- SiHCH3(ads) → SiCH3(ads) + H(ads) on Si-terminated RhSi(011) (MnP type, axes b < a < c): harmonic transition-state theory on RPBE//rev-vdW-DF2 log10 of the forward rate constant in s⁻¹ at 200 °C 9.6, log10 of the forward rate constant in s⁻¹ at 300 °C 10.2, log10 of the forward rate constant in s⁻¹ at 400 °C 10.6, log10 kb (s⁻¹ per site, unit coverages) at 300 °C 8.2
- reaction Al(CH3CH(CH3)O)(N(CH3)2)* → Al(CH3CH(CH3)O)* + N(CH3)2* on Al-terminated γ-TiAl(110): harmonic transition-state theory on optB88-vdW//rev-vdW-DF2 (remark: the same calculation in rev-vdW-DF2 missed its lab check on barriers) log10 of the forward rate constant in s⁻¹ at 200 °C 2.9, log10 of the forward rate constant in s⁻¹ at 300 °C 4.8, log10 of the forward rate constant in s⁻¹ at 400 °C 6.2, log10 kb (s⁻¹ per site, unit coverages) at 300 °C 9.1
- surface reaction cyclo[CH2CHCHCHCHCH](ads) → C6H6(ads) + H(ads) on W(110): harmonic transition-state theory on rev-vdW-DF2 (remark: this method missed its lab check on barriers) log10 of the forward rate constant in s⁻¹ at 200 °C 13.0, log10 of the forward rate constant in s⁻¹ at 300 °C 13.0, log10 of the forward rate constant in s⁻¹ at 400 °C 13.0, log10 kb (s⁻¹ per site, unit coverages) at 300 °C 4.6
- ligand loss from Rh(acac)(CH3C(O)CHC(CH2)O)* to give Rh(acac)* and CH3C(O)CHC(CH2)O* on Rh(111), acac: acetylacetonate: harmonic transition-state theory on rev-vdW-DF2 (remark: this method missed its lab check on barriers; DFT didn't follow the whole path) log10 of the forward rate constant in s⁻¹ at 200 °C 0.3, log10 of the forward rate constant in s⁻¹ at 300 °C 2.7, log10 of the forward rate constant in s⁻¹ at 400 °C 4.3, log10 kb (s⁻¹ per site, unit coverages) at 300 °C 8.4
- conversion of adsorbed MoO2(NH)Cl to adsorbed MoO2(HCl)N on Mo/N-terminated β-Mo2N(001): harmonic transition-state theory on RPBE//rev-vdW-DF2 (remark: the program warned about an electronic state) log10 of the forward rate constant in s⁻¹ at 200 °C -6.3, log10 of the forward rate constant in s⁻¹ at 300 °C -2.7, log10 of the forward rate constant in s⁻¹ at 400 °C -0.2
- dissociation of adsorbed SiFI2 into SiFI* and I* on Si-terminated CoSi2(111): harmonic transition-state theory on RPBE//rev-vdW-DF2 log10 of the forward rate constant in s⁻¹ at 200 °C 11.7, log10 of the forward rate constant in s⁻¹ at 300 °C 11.8, log10 of the forward rate constant in s⁻¹ at 400 °C 11.9, log10 kb (s⁻¹ per site, unit coverages) at 300 °C 8.7
- the reaction IrCl(CO)3* + SiCl3* → Ir(CO)3* + SiCl4* on Si-terminated IrSi(011) (axes b < a < c): harmonic transition-state theory on rev-vdW-DF2 (remark: this method missed its lab check on barriers; the surface itself rearranges; only an estimate, as no saddle converged) log10 of the forward rate coefficient in s⁻¹ per surface site at 200 °C, for unit coverages of the reactants -5.6, log10 of the forward rate coefficient in s⁻¹ per surface site at 300 °C, for unit coverages of the reactants -2.3, log10 of the forward rate coefficient in s⁻¹ per surface site at 400 °C, for unit coverages of the reactants 0.0, log10 kb (s⁻¹ per site, unit coverages) at 300 °C 5.6
- CHCH(C)O* → CHCHO* + C* on Mo(111): harmonic transition-state theory on RPBE//rev-vdW-DF2 log10 of the forward rate constant in s⁻¹ at 200 °C 3.9, log10 of the forward rate constant in s⁻¹ at 300 °C 5.6, log10 of the forward rate constant in s⁻¹ at 400 °C 6.7, log10 kb (s⁻¹ per site, unit coverages) at 300 °C 3.8
- reaction of adsorbed Ta(NH)Br2 with adsorbed H to form adsorbed Ta(NH)Br and HBr on the N-terminated (10-11) surface of ε-TaN: harmonic transition-state theory on optB88-vdW//rev-vdW-DF2 (remark: the same calculation in rev-vdW-DF2 missed its lab check on barriers; a much lower path may exist; only an estimate, as no saddle converged) log10 of the forward rate coefficient in s⁻¹ per surface site at 200 °C, for unit coverages of the reactants -25.7, log10 of the forward rate coefficient in s⁻¹ per surface site at 300 °C, for unit coverages of the reactants -18.6, log10 of the forward rate coefficient in s⁻¹ per surface site at 400 °C, for unit coverages of the reactants -13.6, log10 kb (s⁻¹ per site, unit coverages) at 300 °C 3.4
- reaction Ru(C2H5)Cp(CO)2* + H* → Ru(C2H5)(CO)2* + CpH* on Ru(0001): harmonic transition-state theory on RPBE//rev-vdW-DF2 (remark: only an estimate, as no saddle converged) log10 of the forward rate coefficient in s⁻¹ per surface site at 200 °C, for unit coverages of the reactants 2.0, log10 of the forward rate coefficient in s⁻¹ per surface site at 300 °C, for unit coverages of the reactants 4.2, log10 of the forward rate coefficient in s⁻¹ per surface site at 400 °C, for unit coverages of the reactants 5.8, log10 kb (s⁻¹ per site, unit coverages) at 300 °C -2.8
- C2H2* → CHC* + H* on Co/Si-terminated CoSi(100): harmonic transition-state theory on RPBE//rev-vdW-DF2 log10 of the forward rate constant in s⁻¹ at 200 °C 4.2, log10 of the forward rate constant in s⁻¹ at 300 °C 5.8, log10 of the forward rate constant in s⁻¹ at 400 °C 7.0, log10 kb (s⁻¹ per site, unit coverages) at 300 °C 8.0, log₁₀ of the surface reaction probability per collision from the gas phase at 300 °C -0.4
- dissociation of Al(CH3CH(CH2)CH3)2(Cp)* into Al(CH3CH(CH2)CH3)(Cp)* and CH3CH(CH2)CH3* on Al/Ni-terminated NiAl(110): harmonic transition-state theory on RPBE//rev-vdW-DF2 (remark: the saddle has no imaginary mode on a rigid slab; the reactant is unbound in this method, so this means little) log10 of the forward rate constant in s⁻¹ at 200 °C 10.2, log10 of the forward rate constant in s⁻¹ at 300 °C 10.5, log10 of the forward rate constant in s⁻¹ at 400 °C 10.8